Simulation summary

compound & case & theory & remark & energy difference relative to the AbC AcB stacking configuration [meV per unit cell] & vertical separation between the closest atomic planes of neighboring layers [Å] & electrostatic potential jump from the vacuum below to the vacuum above [mV] \\
\hline
antiparallel bilayer of CdI2-type ZnBr2 on SnS2 in AbC CbA stacking & sites lettered from the bottom, anions in capitals, strained to a common lattice & r2SCAN+rVV10 & not checked against measurements & 60.91 & 3.824 & 15.2 \\